Computed values

| Formula | Symmetry | System | Functional | Remark | e²qQ/h for ¹⁷O [MHz] |
|---|---|---|---|---|---|
| alpha-Al2O3 | R-3c | Cl–Cl complex (Cl_{O}–Cl_{O}), charge +1, spin 1/2, about C1 symmetry, nucleus: O with 4 Al at 1.80 to 2.01 Å, 1.8 Å from the atom with the most spin | PBEsol on HSE06 geometries | this charge is never the stable one; the sign means little, as η is near 1 | -1.53 |
| monoclinic HfO2 | - | Sr–Ta complex (Sr_{Hf}–Ta_{Hf}), charge -2, spin 1/2, about C1 symmetry, nucleus: O with 3 Hf at 2.06 to 2.33 Å and 1 Ta at 2.29 Å, 2.29 Å from the atom with the most spin | DD-PBE0 on HSE06 geometries | the sign means little, as η is near 1 | 1.21 |